Computed values

O at the Σ7 (321)[-111] symmetric tilt grain boundary in fcc Rh, one solute atom per 0.81 nm²
functional: GGA-PBEsol
remark: the same calculation in r2SCAN missed its lab check
lowest segregation energy, referenced to an interstitial site in bulk Rh (negative values favour segregation): -1.22 eV